DFT results

- m-hafnium dioxide, iridium interstitial, net magnetization 1 μB (q = +2), 0 μB (q = +1): r2SCAN (remark: such barriers missed their lab check, and real ones can be far lower) classical barrier for electron capture at charge state +2 (configuration-coordinate diagram) 1.02 eV, Marcus electron-capture barrier, q = +2 1.17 eV
- zinc-blende InP (space group F-43m), Ir on In's site, net spin 2 μB at charge 0 and 3 μB at charge -1: HISS (remark: the spin is unsure; from an extrapolated curve; such barriers missed their lab check, and real ones can be far lower) hole capture barrier Eb (classical, CCD, initial charge state q = -1) 1.05 eV
- β-trisilicon tetranitride, substitutional germanium on the nitrogen site, N site surrounded by 3 Si atoms averaging 1.73 Å away, m_tot(q = +1) = 0 μB, m_tot(q = 0) = 1 μB: HSE06 (remark: one charge is never the lowest (negative U); from an extrapolated curve; such barriers missed their lab check, and real ones can be far lower) classical barrier for electron capture at charge state +1 (configuration-coordinate diagram) 0.25 eV
- α-aluminium oxide, substitutional rhodium on the aluminum site, net magnetization 2 μB (q = +2), 1 μB (q = +1): DD-r²SCAN (remark: from an extrapolated curve; such barriers missed their lab check, and real ones can be far lower) hole capture barrier Eb (classical, CCD, initial charge state q = +1) 0.00 eV
- β-Ga2O3 (space group C2/m), vacancy of O, on the O site with 4 Ga neighbours at a mean 2.01 Å, net spin 0 μB at charge +2 and 1 μB at charge +1, in a metastable form at charge +1: HSE06 (remark: one charge is never the lowest (negative U); the host also self-traps holes; such barriers missed their lab check, and real ones can be far lower) hole capture barrier Eb (classical, CCD, initial charge state q = +1) 1.51 eV
- CuAu-type InGaAs2, missing indium atom, net magnetization 2 μB (q = -1), 1 μB (q = -2): r2SCAN (remark: one charge would lose its carrier to a band; the carrier changes its orbital on the way; from an extrapolated curve; such barriers missed their lab check, and real ones can be far lower) classical barrier for electron capture at charge state -1 (configuration-coordinate diagram) 0.06 eV, Marcus electron-capture barrier, q = -1 0.06 eV, hole capture barrier Eb (classical, CCD, initial charge state q = -2) 0.20 eV, non-radiative hole-capture barrier by Marcus theory, starting from charge state -2 0.19 eV
- bixbyite indium sesquioxide (space group Ia-3, No. 206), oxygen interstitial, net magnetization 1 μB (q = -1), 0 μB (q = -2): HSE06 (remark: one charge is never the lowest (negative U); such barriers missed their lab check, and real ones can be far lower) classical barrier for electron capture at charge state -1 (configuration-coordinate diagram) 0.12 eV, Marcus electron-capture barrier, q = -1 0.10 eV
- InGaZnO4 (space group P2/m), Si on Ga's site next to a vacancy of O, with its cations ordered, on the O site with 1 Ga + 3 In neighbours at a mean 2.15 Å, net spin 1 μB at charge +2 and 0 μB at charge +1, in a metastable form at charge +1: r2SCAN (remark: one charge is never the lowest (negative U); the pair isn't bound at some charges; such barriers missed their lab check, and real ones can be far lower) classical barrier for electron capture at charge state +2 (configuration-coordinate diagram) 0.10 eV, hole capture barrier Eb (classical, CCD, initial charge state q = +1) 0.22 eV
- 4H-SiC (space group P63mc), interstitial Rh, net spin 1 μB at charge +2 and 2 μB at charge +1: DD-r²SCAN (remark: the spin is unsure; the carrier changes its orbital on the way; from an extrapolated curve; such barriers missed their lab check, and real ones can be far lower) hole capture barrier Eb (classical, CCD, initial charge state q = +1) 0.27 eV
- diamond-cubic germanium, substitutional sulfur impurity, net magnetization 0 μB (q = +2), 1 μB (q = +1): HISS (remark: such barriers missed their lab check, and real ones can be far lower) hole capture barrier Eb (classical, CCD, initial charge state q = +1) 1.85 eV, non-radiative hole-capture barrier by Marcus theory, starting from charge state +1 1.99 eV
- sinoite (disilicon dinitride oxide), missing oxygen atom, net magnetization 1 μB (q = +1), 0 μB (q = 0): HSE06 (remark: one charge is never the lowest (negative U); from an extrapolated curve; such barriers missed their lab check, and real ones can be far lower) classical barrier for electron capture at charge state +1 (configuration-coordinate diagram) 2.06 eV
- hafnium zirconate (space group Pc, No. 7), hydrogen interstitial, net magnetization 0 μB (q = +1), 1 μB (q = 0): r2SCAN (remark: one charge is never the lowest (negative U); the host also self-traps holes; such barriers missed their lab check, and real ones can be far lower) hole capture barrier Eb (classical, CCD, initial charge state q = 0) 1.65 eV
- monoclinic zirconium oxide, substitutional mercury on the zirconium site, μ_tot(q = 0) = 0 μB, μ_tot(q = -1) = 1 μB, q = -1 in a metastable atomic configuration: HSE06 (remark: one charge is never the lowest (negative U); the host also self-traps holes; such barriers missed their lab check, and real ones can be far lower) hole capture barrier Eb (classical, CCD, initial charge state q = -1) 1.56 eV, non-radiative hole-capture barrier by Marcus theory, starting from charge state -1 1.36 eV
- alpha-quartz silicon dioxide, vacancy-boron pair (v_O–B_Si), μ_tot(q = +1) = 0 μB, μ_tot(q = 0) = 1 μB, q = 0 in a metastable atomic configuration: r2SCAN (remark: one vibration describes it poorly; such barriers missed their lab check, and real ones can be far lower) hole capture barrier Eb (classical, CCD, initial charge state q = 0) 0.67 eV
- diamond cubic Si (space group Fd-3m), Bi on Si's site next to a vacancy of Si, net spin 1 μB at charge 0 and 2 μB at charge -1: r2SCAN (remark: the spin is unsure; may be a broken-symmetry spin state; such barriers missed their lab check, and real ones can be far lower) classical barrier for electron capture at charge state 0 (configuration-coordinate diagram) 0.10 eV, Marcus electron-capture barrier, q = 0 0.06 eV, non-radiative hole-capture barrier by Marcus theory, starting from charge state -1 0.74 eV
- wurtzite gallium(III) nitride (space group P63mc, No. 186), missing gallium atom, net magnetization 1 μB (q = -2), 0 μB (q = -3): DD-r²SCAN (remark: such barriers missed their lab check, and real ones can be far lower) classical barrier for electron capture at charge state -2 (configuration-coordinate diagram) 0.09 eV, Marcus electron-capture barrier, q = -2 0.12 eV, non-radiative hole-capture barrier by Marcus theory, starting from charge state -3 1.36 eV
- zinc blende gallium(III) arsenide, missing arsenic atom, net magnetization 1 μB (q = 0), 0 μB (q = -1): HSE06 (remark: one charge is never the lowest (negative U); one vibration describes it poorly; from an extrapolated curve; such barriers missed their lab check, and real ones can be far lower) hole capture barrier Eb (classical, CCD, initial charge state q = -1) 0.20 eV